Formula & Symmetry & System & Method & Remark & Result \\
\hline
orthorhombic Ni$_{5}$Ir$_{3}$ & Cmmm & neutral Ni monovacancy (V$_{Ni}$) (site 2 of 3), 32-atom cell & DFT-r2SCAN & - & electronic DOS in a window of about ±0.4 eV centered on the Fermi energy 1.420 states/eV per atom \\
triclinic Ag$_{3}$CuGe$_{2}$S$_{6}$ & P1 & - & DFT-PBEsol & - & electronic DOS in a window of about ±0.4 eV centered on the Fermi energy 0.147 states/eV per atom; enthalpy of mixing ΔH$_{mix}$ from the Imm2 end members Cu$_{2}$GeS$_{3}$ and Ag$_{2}$GeS$_{3}$ 4.817 meV per atom \\
tetragonal PdPt$_{2}$Co & P4/mmm & - & DFT-r2SCAN & - & electronic DOS in a window of about ±0.4 eV centered on the Fermi energy 0.920 states/eV per atom; degree of spin polarisation around E$_{F}$ -38.44 %; maximum site-projected spin moment 2.243 μB \\
tetragonal GaZn$_{3}$Ba & I4mm & neutral Zn monovacancy (V$_{Zn}$) (4-fold site), 25-atom cell & DFT-HSE06 & - & electronic DOS in a window of about ±0.4 eV centered on the Fermi energy 0.452 states/eV per atom \\
rhombohedral NbTi$_{3}$C$_{2}$N$_{2}$ & R3m & Si-for-C substitution (Si$_{C}$) (next to 6 Ti), 1 in 8 & DFT-PBEsol & - & electronic DOS in a window of about ±0.4 eV centered on the Fermi energy 0.373 states/eV per atom \\
trigonal MoW$_{2}$Ta$_{3}$ & P3m1 & Nb-for-Mo substitution (Nb$_{Mo}$), 1 in 6 & MS-B86bl & - & electronic DOS in a window of about ±0.4 eV centered on the Fermi energy 0.767 states/eV per atom \\
alpha-molybdenum diboride & - & - & DFT (LDA) & - & electronic DOS in a window of about ±0.4 eV centered on the Fermi energy 0.502 states/eV per atom \\
cubic Co$_{4}$TaZr & F$\bar{4}$3m & Al-for-Co substitution (Al$_{Co}$), 1 in 16 & HISS & - & electronic DOS in a window of about ±0.4 eV centered on the Fermi energy 0.390 states/eV per atom; degree of spin polarisation around E$_{F}$ 52.19 %; total spin moment m$_{s}$ of the cell 18.01 μB; maximum site-projected spin moment 1.839 μB \\
tetragonal Al$_{3}$Cr & I4/mmm & W-for-Cr substitution (W$_{Cr}$), 1 in 8 & WC & - & electronic DOS in a window of about ±0.4 eV centered on the Fermi energy 0.415 states/eV per atom; degree of spin polarisation around E$_{F}$ -3.30 %; total spin moment m$_{s}$ of the cell 0.904 μB; maximum site-projected spin moment 2.134 μB \\
tetragonal AlTa & I4$_{1}$/amd & Ga-for-Al substitution (Ga$_{Al}$), 1 in 18 & DFT-r2SCAN & - & electronic DOS in a window of about ±0.4 eV centered on the Fermi energy 0.534 states/eV per atom \\
rhombohedral AgRhF$_{6}$ & R$\bar{3}$ & Li-for-Ag substitution (Li$_{Ag}$), 1 in 4 & DFT-r2SCAN & - & electronic DOS in a window of about ±0.4 eV centered on the Fermi energy 0.414 states/eV per atom; degree of spin polarisation around E$_{F}$ -90.49 %; total spin moment m$_{s}$ of the cell 8 μB; maximum site-projected spin moment 0.848 μB \\
Ni3Cu3S8 & R-3m & Li substituting for Cu (6-fold site), 1 in 6 & DFT-r2SCAN & - & electronic DOS in a window of about ±0.4 eV centered on the Fermi energy 0.575 states/eV per atom \\
cubic NbBaO$_{3}$ & - & - & AM05 & - & electronic DOS in a window of about ±0.4 eV centered on the Fermi energy 0.287 states/eV per atom \\
orthorhombic AlNi$_{2}$La$_{5}$ & Fmmm & Cu-for-Ni substitution (Cu$_{Ni}$), 1 in 8 & mTASK & - & electronic DOS in a window of about ±0.4 eV centered on the Fermi energy 0.818 states/eV per atom \\
tetragonal Pt$_{3}$HfY$_{2}$Si$_{4}$ & P$\bar{4}$m2 & Au-for-Pt substitution (Au$_{Pt}$) (8-fold site), 1 in 9 & HISS & - & electronic DOS in a window of about ±0.4 eV centered on the Fermi energy 0.218 states/eV per atom \\
monoclinic In₄GaAlSb₆ & C2 & - & DFT (LDA) & - & electronic DOS in a window of about ±0.4 eV centered on the Fermi energy 0.406 states/eV per atom \\
tetragonal CuIrCa$_{2}$N & P4/mmm & neutral N monovacancy (V$_{N}$), 30-atom cell & DFT-PBEsol & - & electronic DOS in a window of about ±0.4 eV centered on the Fermi energy 0.381 states/eV per atom \\
orthorhombic InAu$_{14}$Pd & Amm2 & - & mBEEF & - & electronic DOS in a window of about ±0.4 eV centered on the Fermi energy 0.284 states/eV per atom \\
Y5Si3 & P63/mcm & Ir substituting for Si, 1 in 12 & rev-vdW-DF2 & - & electronic DOS in a window of about ±0.4 eV centered on the Fermi energy 0.700 states/eV per atom \\
tetragonal MnCu$_{4}$Se$_{4}$ & I$\bar{4}$2m & - & DFT-PBEsol & - & electronic DOS in a window of about ±0.4 eV centered on the Fermi energy 0.407 states/eV per atom; degree of spin polarisation around E$_{F}$ 65.31 %; maximum site-projected spin moment 3.231 μB \\
tetragonal Au$_{6}$Mg & P4/mmm & - & WC & - & electronic DOS in a window of about ±0.4 eV centered on the Fermi energy 0.284 states/eV per atom \\
Y8Ni & P-62m & - & DFT-r2SCAN & - & electronic DOS in a window of about ±0.4 eV centered on the Fermi energy 1.148 states/eV per atom \\
rhombohedral AgAu$_{2}$PdBa$_{6}$ & R3 & - & DFT-PBEsol & - & electronic DOS in a window of about ±0.4 eV centered on the Fermi energy 0.721 states/eV per atom \\
cubic AuPd$_{7}$ & Fm$\bar{3}$m & - & MS1 & - & electronic DOS in a window of about ±0.4 eV centered on the Fermi energy 1.468 states/eV per atom \\
SrAgCu2Sb2 & P-3m1 & Hf substituting for Sr, 1 in 4 & DFT-PBEsol & - & electronic DOS in a window of about ±0.4 eV centered on the Fermi energy 0.288 states/eV per atom \\
trigonal Ga$_{2}$Au$_{2}$MgSr & P$\bar{3}$m1 & - & r2SCAN+SOC & doubtful & electronic DOS in a window of about ±0.4 eV centered on the Fermi energy 0.361 states/eV per atom \\
cubic Cu$_{3}$AsS$_{4}$ & P$\bar{4}$3m & Nb-for-Cu substitution (Nb$_{Cu}$), 1 in 12 & mBEEF & doubtful: the average over energy may be far from the value at the Fermi level itself, and can even change the other way & electronic DOS in a window of about ±0.4 eV centered on the Fermi energy 0.329 states/eV per atom \\
HfNbCSn & P-3m1 & neutral Hf vacancy, 32-atom cell & TPSS & - & electronic DOS in a window of about ±0.4 eV centered on the Fermi energy 0.379 states/eV per atom \\
monoclinic Ni$_{2}$HfTe$_{3}$ & C2/m & - & DFT-PBEsol & - & electronic DOS in a window of about ±0.4 eV centered on the Fermi energy 0.774 states/eV per atom; VRH shear modulus G 27.62 GPa; isotropic Young's modulus in the Voigt–Reuss–Hill (VRH) scheme 71.33 GPa; ν$_{VRH}$ 0.291; longitudinal acoustic velocity (polycrystalline average) 3.326 km s⁻¹; polycrystalline transverse sound velocity 1.806 km s⁻¹ \\
Ba4SrInGa5 & P-6m2 & Si substituting for Ga (3-fold site), 1 in 20 & DFT-r2SCAN & - & electronic DOS in a window of about ±0.4 eV centered on the Fermi energy 0.559 states/eV per atom \\
hexagonal CuCaAs & P$\bar{6}$m2 & neutral Ca monovacancy (V$_{Ca}$), 24-atom cell & DFT-PBEsol & - & electronic DOS in a window of about ±0.4 eV centered on the Fermi energy 0.290 states/eV per atom \\
triclinic AlIn$_{2}$Sb$_{3}$ & P1 & Ge-for-Al substitution (Ge$_{Al}$), 1 in 6 & DFT-HSE06 & - & electronic DOS in a window of about ±0.4 eV centered on the Fermi energy 0.346 states/eV per atom \\